According to DFT (PBEsol), MoTi7N8 (space group P2/m) has a ⟨dNN⟩ (Mo site, 6-fold coordination) of 2.153 angstrom. According to DFT (PBEsol), Mo3Ti4N7 (space group C2/m) has a ⟨dNN⟩ (Mo site, 6-fold coordination) of 2.172 angstrom. At the rev-vdW-DF2 level, TiMoTe4 (space group P2/m) shows a ⟨dNN⟩ (Mo site, 6-fold coordination) of 2.754 angstrom. At the PBE+D3(BJ) level, Mo2 S3 Se1 (space group Pm) shows a ⟨dNN⟩ (Mo site, 6-fold coordination) of 2.431 angstrom. According to DFT (PBEsol), Cr3 Mo4 N7 (space group C2/m) has a ⟨dNN⟩ (Mo site, 6-fold coordination) of 2.160 angstrom. At the rev-vdW-DF2 level, Mo4 Se5 Te3 (space group Pm) shows a ⟨dNN⟩ (Mo site, 6-fold coordination) of 2.613 angstrom. According to PBE+D3(BJ), Mo1 Nb1 S2 Se2 (space group Cm) has a ⟨dNN⟩ (Mo site, 6-fold coordination) of 2.478 angstrom. According to DFT (PBE), WMoO4 (space group P2/c) has a ⟨dNN⟩ (Mo site, 6-fold coordination) of 2.040 angstrom. According to DFT (PBEsol), MoNb7N8 (space group P2/m) has a ⟨dNN⟩ (Mo site, 6-fold coordination) of 2.187 angstrom. According to DFT (PBE), Hf1 Mo1 S8 Zr2 (space group C2/m) has a ⟨dNN⟩ (Mo site, 6-fold coordination) of 2.464 angstrom. At the DFT (PBE) level, HfMoTi2O8 (space group P2) shows a ⟨dNN⟩ (Mo site, 6-fold coordination) of 2.014 angstrom. According to rev-vdW-DF2, HfMoS4 (space group C2/m) has a ⟨dNN⟩ (Mo site, 6-fold coordination) of 2.451 angstrom. At the rVV10 level, Mo1 S4 V1 (space group C2/m) shows a ⟨dNN⟩ (Mo site, 6-fold coordination) of 2.437 angstrom.